Calculated properties

The etch step (*O)3SiF + CF4(g) → (*O)2SiF2 + *OCF3 (CF4 breaking the Si-O back bond) on a-SiO2 surface at a coverage of 4.1 F nm⁻² (at the Si that starts bonded to F at 1.56, O at 1.61, O at 1.62 and O at 1.64 Å, whose 1.64 Å bond breaks, 1.45 nm² cell) was studied in r²SCAN+rVV10 (remark: one edge is a state of the slab's back; one patch of a glass that a learned potential made; one site of one small amorphous model; the surface is metastable, as it has a lower form), where its highest occupied level of the slab relative to the vacuum level before reaction equals -8.84 eV and its lowest unoccupied level of the slab relative to the vacuum level before reaction equals -2.35 eV.

The etch step (*N)2(*NH)SiH + HF(g) + NH3(g) → (*N)2(*NH)SiF + H2(g) + NH3(g) (HF replacing H, with NH3 as the proton's relay) on β-Si3N4(0001) with 6.0 Si-H and 6.0 NH per nm² (1.50 nm² cell) was studied in r²SCAN+rVV10, where its highest occupied level of the slab relative to the vacuum level before reaction equals -5.15 eV, its lowest unoccupied level of the slab relative to the vacuum level before reaction equals -0.63 eV, its highest occupied energy level of the slab relative to vacuum after the reaction step and removal of any gaseous product equals -5.27 eV and its E_LUMO of the reacted slab (E_vac = 0, any gas product removed) equals -0.74 eV.

Within r²SCAN+rVV10, the etch step (*Ge)(*Si)(*SiH)GeH + H2O2(g) → (*Ge)(*SiH)GeH(OH) + *Si(OH) (H2O2 breaking the Ge-Si back bond) on Si0.5Ge0.5(100)-(2×1), with one H on each dimer atom (at the Ge that starts bonded to H at 1.54, Si at 2.40, Si at 2.46 and Ge at 2.44 Å, whose 2.40 Å bond breaks, 1.22 nm² cell) (remark: its k-points omit Γ, so the gap may be too wide; one random arrangement of the alloy) is found to have a highest occupied level of the slab relative to the vacuum level before reaction of -5.06 eV, a lowest unoccupied level of the slab relative to the vacuum level before reaction of -3.38 eV, a highest occupied energy level of the slab relative to vacuum after the reaction step and removal of any gaseous product of -4.85 eV and an E_LUMO of the reacted slab (E_vac = 0, any gas product removed) of -3.13 eV.

Within r²SCAN+rVV10, the etch step Br2(g) → Br (on 1 O) + Br (on 3 Y) (Br2 breaking its Br-Br bond) on clean bixbyite-type Y2O3(111) (1.94 nm² cell) is found to have a highest occupied level of the slab relative to the vacuum level before reaction of -5.72 eV, a lowest unoccupied level of the slab relative to the vacuum level before reaction of -2.22 eV and a Δμ_⊥ per cell (initial surface → adsorbed products, outward positive) of -0.26 e Å.

The reaction Si-H* + Zr(NEtMe)4 → Si-Zr(NEtMe)3* + HNEtMe (ligand exchange on a hydrogen-ended surface) on H/Si(100)-(2×1) with one H at each end of every dimer (1.18 nm² cell) was studied in r²SCAN+rVV10 (remark: its k-points omit Γ, so the gap may be too wide), where its highest occupied level of the slab relative to the vacuum level before the reaction equals -5.26 eV, its slab LUMO energy relative to vacuum before the reaction step equals -3.56 eV, its highest occupied level of the slab relative to the vacuum level after the reaction and removal of any gaseous product equals -4.32 eV and its E_LUMO − E_vac of the slab after reaction, with any gaseous byproduct removed equals -2.64 eV.

The etch step (*Ge)2Ge(OH)2 + H2O(g) + H2O(g) → (*Ge)Ge(OH)3 + *GeH + H2O(g) (H2O breaking the Ge-Ge back bond, with a second H2O as the proton's relay; once the site has reacted with 1 H2O) on (2×1)-reconstructed Ge(100) surface with each dimer atom capped by a single H (1.28 nm² cell) was studied in r²SCAN+rVV10 (remark: its k-points omit Γ, so the gap may be too wide), where its highest occupied level of the slab relative to the vacuum level before reaction equals -4.94 eV, its lowest unoccupied level of the slab relative to the vacuum level before reaction equals -3.51 eV and its highest occupied energy level of the slab relative to vacuum after the reaction step and removal of any gaseous product equals -4.90 eV.

The reaction OH* + MeOH → OMe* + H2O (surface group's replacement) on monoclinic HfO2(-111) bearing 2.3 terminal OH and 2.3 bridging OH per nm² (hydroxylated) (1.31 nm² cell) was studied in r²SCAN+rVV10, where its highest occupied level of the slab relative to the vacuum level before the reaction equals -7.02 eV, its slab LUMO energy relative to vacuum before the reaction step equals -2.18 eV, its highest occupied level of the slab relative to the vacuum level after the reaction and removal of any gaseous product equals -6.31 eV and its E_LUMO − E_vac of the slab after reaction, with any gaseous byproduct removed equals -1.92 eV.

Within r²SCAN+rVV10, the reaction PH3(g) → PH2* + H* (dissociative adsorption; PH2 goes to the Al rest atom and H to the Al adatom) at an adatom and the nearest rest atom (bare Al and bare Al) on otherwise bare AlN(0001) with a 2x2 array of Al adatoms (1.00 nm² cell) (remark: its k-points omit Γ, so the gap may be too wide) is found to have a highest occupied level of the slab relative to the vacuum level before the reaction of -4.51 eV and a slab LUMO energy relative to vacuum before the reaction step of -3.00 eV.

The etch step (*N)(*O)2Si(NH2) + HF(g) + HF(g) → (*N)(*O)2SiF + HF(g) + NH3(g) (HF replacing NH2, with a second HF as the proton's relay) on amorphous Si2N2O with surface concentrations [NH2] = 1.7 nm⁻², [OH] = 3.4 nm⁻² and [NH] = 3.4 nm⁻² (at the Si that starts bonded to O at 1.63, O at 1.64, N at 1.71 and N at 1.72 Å, whose 1.71 Å bond breaks, 1.18 nm² cell) was studied in r²SCAN+rVV10 (remark: its edge-sharing tetrahedra may be unusually reactive; one patch of a glass that a learned potential made; one site of one small amorphous model; the surface is metastable, as it has a lower form), where its highest occupied energy level of the slab relative to vacuum after the reaction step and removal of any gaseous product equals -5.92 eV, its E_LUMO of the reacted slab (E_vac = 0, any gas product removed) equals -1.45 eV and its outward dipole difference per cell, μ_final − μ_initial, between the surfaces after and before the step, with any gaseous product desorbed equals -0.21 e Å.